Simulation summary

## cubic O$_6$PbSr$_2$Ti (space group #225), in the Ba$_2$TiPbO$_6$ lattice
HSE06 results
theoretical smallest valence-to-conduction band gap at the same k-point: 2.961 eV

## tetragonal BrO$_2$PPb (space group #107)
HSE06 results
theoretical smallest valence-to-conduction band gap at the same k-point: 1.978 eV

## trigonal AlAs$_3$Ga$_3$P (space group #156), biaxially strained by +2% in the (0001) plane
PBE0 results
theoretical smallest valence-to-conduction band gap at the same k-point: 2.006 eV

## RbK2NaBr4 (space group P2/m)
GW (G₀W₀@r2SCAN) results
theoretical smallest valence-to-conduction band gap at the same k-point: 7.040 eV

## orthorhombic AsIn$_3$PSb (space group #21)
MN15-L results
theoretical smallest valence-to-conduction band gap at the same k-point: 0.164 eV

## rhombohedral Br$_6$CdLi$_2$Sn (space group #146), biaxially strained by -0.75% in the (10-10) plane
PBEsol results
theoretical smallest valence-to-conduction band gap at the same k-point: 2.556 eV

## tetragonal Mg$_2$SSe (space group #115), [001] axis strained uniaxially by -2.4%
DD-PBE0 results
theoretical smallest valence-to-conduction band gap at the same k-point: 4.400 eV

## monoclinic Pb$_5$Se$_4$Te (space group #12), [001] axis strained uniaxially by -0.75%
HISS results
theoretical smallest valence-to-conduction band gap at the same k-point: 0.952 eV
energy relative to the unstrained structure: 0.274 meV/atom
σ$_{uniaxial}$ (tensile > 0): -0.382 GPa

## Zn2SnGeP4 (space group I-4), on the lattice of Cd2SnGeP4
r2SCAN+rVV10 results
theoretical smallest valence-to-conduction band gap at the same k-point: 0.785 eV

## tetragonal Al$_5$As$_3$P$_2$ (space group #119), under 1.5 GPa
MVS results
theoretical smallest valence-to-conduction band gap at the same k-point: 2.169 eV

## AlNbO4 (space group P2/c)
r2SCAN+D3(BJ)-ATM results
theoretical smallest valence-to-conduction band gap at the same k-point: 3.848 eV

## monoclinic Br$_3$Cd$_2$Cl$_3$ (space group #5)
HSE06 results
theoretical smallest valence-to-conduction band gap at the same k-point: 4.027 eV